## In4GaAs5 (space group No. 44)
PET-OMat-S (machine-learned potential) results
bulk modulus B: 50 GPa